Computed values

Cu₂O(100) with bridging OH at an areal density of 5.6/nm², standing in for copper's native oxide, TiCl4 adsorbed, slab cell with a surface area of 1.43 nm²
functional: r2SCAN+rVV10
remark: includes a rearrangement of the surface
minimum Ti(molecule)–O(surface) distance: 1.85 Å
minimum Cl(molecule)–Cu(surface) distance: 2.24 Å
minimum Cl(molecule)–H(surface) distance: 2.26 Å
percentage elongation of the most stretched Ti-Cl bond of the adsorbate: 13 %
net Bader charge of the adsorbed molecule: -0.25 e

gaseous Si(NMe2)3(StBu)
functional: PBE0-D3(BJ)
molecular dipole moment: 1.65 D
energy of the highest-lying occupied molecular orbital: -5.97 eV
calculated HOMO-LUMO energy gap: 5.70 eV
zero-point vibrational energy: 982.4 kJ/mol
absolute entropy at 298 K (standard state): 620 J/(mol K)
harmonic frequency of the mode with the highest IR intensity: 2982 cm^-1